rev-vdW-DF2//r²SCAN+rVV10 gives atomic H adsorbed on α-cristobalite SiO2(101) with 4.9 NH2 per nm² (0.61/nm² coverage) (remark: not checked against measurements; the surface is metastable, as it has a lower form) an adsorption energy (negative if bound) of -0.44 eV and an adsorption energy (against half a free H2 molecule) of 1.99 eV.

RPBE//rev-vdW-DF2 gives Cl adatom on Si-terminated CoSi2(111) (remark: the same calculation in rev-vdW-DF2 missed its lab check) an adsorption energy (negative if bound) of -2.75 eV and a formation energy (against HCl(g) and H2(g)) of -0.55 eV.

rev-vdW-DF2 predicts that atomic F adsorbed on bare Nb(110) (coverage 0.81 per nm²) (remark: the same calculation in r2SCAN+rVV10 missed its lab check) has an adsorption energy (negative if bound) of -5.85 eV and an adsorption energy (against half a free F2 molecule) of -4.67 eV.

ωB97M-V//r²SCAN+rVV10 predicts that NiCp2 adsorbed on hydroxylated monoclinic ZrO2(-111), with 4.5 bridging OH per nm² (molecular adsorption, coverage 0.75 nm⁻²) (remark: not checked against measurements) has an adsorption energy (negative if bound) of -0.96 eV.

rev-vdW-DF2//r²SCAN+rVV10 gives ZrCl4 adsorbed on Si0.5Ge0.5(100)-(2×1), with one Cl on each dimer atom (coverage 0.82 per nm², intact) (remark: not checked against measurements; one random arrangement of the alloy) an adsorption energy (negative if bound) of -0.31 eV.

r²SCAN+rVV10 gives Sn(NMe2)4 adsorbed on Si(111), with one CH3 on each top Si atom (molecular adsorption, coverage 0.87 nm⁻²) (remark: not checked against measurements) an adsorption energy (negative if bound) of -0.55 eV.

RPA+rSE@PBEsol//r²SCAN+rVV10 gives Me3Al adsorbed on Ge(100)-(2×1) terminated by one H on each dimer atom (molecular adsorption, coverage 0.78 nm⁻²) (remark: not checked against measurements; counts from the monomer, though the vapour can be largely dimers) an adsorption energy (negative if bound) of -0.60 eV.

rev-vdW-DF2//r²SCAN+rVV10 predicts that Sn(NMe2)4 adsorbed on β-Si3N4(0001) with 6.0 OH and 6.0 NH per nm² (molecular adsorption, coverage 0.67 nm⁻²) (remark: not checked against measurements; the surface is metastable, as it has a lower form) has an adsorption energy (negative if bound) of -1.18 eV.

RPBE-D3//r²SCAN+rVV10 predicts that H2S on hydroxyl-covered monoclinic HfO2 (-111) with μ1-OH, bridging OH and H2O densities of 2.3, 2.3 and 2.3 nm⁻², respectively (molecular adsorption, coverage 0.76 nm⁻²) (remark: not checked against measurements; at best metastable, as a reacted form is lower in r2SCAN+rVV10) has an adsorption energy (negative if bound) of -0.52 eV.

r²SCAN+rVV10//rev-vdW-DF2 gives Ir(acac)(CO)2 adsorbed on Ir(111) precovered with 5.6 NH per nm² (1.61 nm² cell, acac: acetylacetonate) (remark: the same calculation in rev-vdW-DF2 missed its lab check on clean surfaces; the layer rearranges into a higher form than its reference, and a lower one may exist; the layer has a lower arrangement that the search missed; the search may have missed a lower arrangement of the layer) an adsorption energy (negative if bound) of -2.51 eV and a change in adsorption energy from the clean surface (positive if weaker) of 1.05 eV.

RPBE//rev-vdW-DF2 predicts that CO on Al/Rh-terminated RhAl(110) (remark: the same calculation in rev-vdW-DF2 missed its lab check) has an adsorption energy (negative if bound) of -1.52 eV and a formation energy (against CH4(g), H2O(g) and H2(g)) of 1.20 eV.

rev-vdW-DF2//r²SCAN+rVV10 predicts that SiMe3Cl adsorbed on fluorinated bixbyite In2O3(111), with 3.4 bridging F per nm² (molecular adsorption, coverage 0.56 nm⁻²) (remark: not checked against measurements; at best metastable, as a reacted form is lower in r2SCAN+rVV10) has an adsorption energy (negative if bound) of -0.78 eV.

rev-vdW-DF2//r²SCAN+rVV10 gives AlMe2(OiPr) adsorbed on bare amorphous InGaZnO4 (coverage 0.86 per nm², intact) (remark: not checked against measurements; one small patch, and a learned potential made the glass; counts from the monomer, though the vapour can be largely dimers) an adsorption energy (negative if bound) of -2.93 eV.

vdW-DF2 predicts that SiMe3(NHSiMe3) adsorbed on bare Mo(110) (molecular adsorption, coverage 0.89 nm⁻²) (remark: the same calculation in r2SCAN+rVV10 missed its lab check) has an adsorption energy (negative if bound) of -0.57 eV.

ωB97M-V//r²SCAN+rVV10 predicts that LaCp3 adsorbed on hydroxylated α-Al2O3(0001), with 15.3 bridging OH per nm² (molecular adsorption, coverage 0.73 nm⁻²) (remark: not checked against measurements) has an adsorption energy (negative if bound) of -1.33 eV.

rev-vdW-DF2 gives WF4 adsorbate on the silicon-terminated (112) face of tetragonal-phase WSi2 (remark: this method missed its lab check; some starts fell apart, so it may be short-lived) an adsorption energy (negative if bound) of -2.55 eV and a formation energy (against W(s), HF(g) and H2(g)) of -2.25 eV.

rev-vdW-DF2//r²SCAN+rVV10 predicts that H2Se adsorbed on monolayer MoS2 (freestanding) (molecular adsorption, coverage 0.72 nm⁻²) (remark: not checked against measurements) has an adsorption energy (negative if bound) of -0.19 eV.

vdW-DF2 predicts that Hf(NMe2)4 adsorbed on bare TiN(100) (coverage 0.86 per nm², intact) (remark: the same calculation in r2SCAN+rVV10 missed its lab check) has an adsorption energy (negative if bound) of -1.84 eV.

RPBE predicts that Si2H6 on p(2×1)-O/W(110), 0.5 ML O in threefold hollows (molecular adsorption, coverage 0.88 nm⁻²) (remark: not checked against measurements; at best metastable, as a reacted form is lower in r2SCAN+rVV10) has an adsorption energy (negative if bound) of -0.02 eV.

rev-vdW-DF2 predicts that MeNH2 adsorbed on bare NiAl(110) (molecular adsorption, coverage 1.08 nm⁻²) (remark: the same calculation in r2SCAN+rVV10 missed its lab check) has an adsorption energy (negative if bound) of -1.08 eV.

r²SCAN+rVV10//rev-vdW-DF2 predicts that SiBr3I on Si-terminated hexagonal MoSi2(10-11) (remark: the same calculation in rev-vdW-DF2 missed its lab check) has an adsorption energy (negative if bound) of -0.62 eV and a formation energy (against HBr(g), SiH4(g), HI(g) and H2(g)) of -3.65 eV.

vdW-DF2 predicts that CH3Cl adsorbed on bare Cu(111) (coverage 1.14 per nm², intact) (remark: the same calculation in r2SCAN+rVV10 missed its lab check) has an adsorption energy (negative if bound) of -0.26 eV.

RPBE//rev-vdW-DF2 gives CH3CCH on Al/Sc-terminated Al3Sc(111) (remark: the same calculation in rev-vdW-DF2 missed its lab check) an adsorption energy (negative if bound) of -1.42 eV and a formation energy (against CH4(g) and H2(g)) of 3.54 eV.

rev-vdW-DF2 predicts that C2H4/Ni(111) (remark: this method missed its lab check) has an adsorption energy (negative if bound) of -1.10 eV and a formation energy (against CH4(g) and H2(g)) of 1.25 eV.